Calculated properties

Crystal & System & Functional & Remark & Mo-C distance in the transition state (breaking bond) [Å] & Net Bader charge on the adsorbate in the transition state [e] & Zero-point correction to the forward barrier [eV] \\
\hline
reaction Mo(CH2CHCH2)Cp(CO)2* → MoCp(CO)2* + CH2CHCH2* on Mo(110) precovered with 1.1 (Cp) per nm² & slab area 1.75 × 10⁻¹⁴ cm² per cell & rev-vdW-DF2 & the saddle has no imaginary mode on a rigid slab & 3.30 & -2.79 & 0.00 \\